Simulation summary

compound & space group & system & theory & result \\
\hline
Sr2NiH4 & I4/mmm, #139 & - & HSE06 hybrid DFT & computed bandgap 0.6 eV \\
YWN3 & C2/m & (010) surface, 7.1 Å film & vdW-DF-cx & ionization potential 4.8 eV \\